Calculated properties

Task: estimate the PBEsol result for tetragonal TiLuN2 in P4/mmm.
Answer: unit-cell parameter a 3.163 Å, lattice parameter c 4.446 Å, volumetric mass density 9.364 g/cm³, mean nearest-neighbour distance 2.223 Å and minimum interatomic distance 2.223 Å